Ti2Nb2CN3 (#139) by PET-OMat-S (machine-learned potential) -> bulk elastic modulus 276 GPa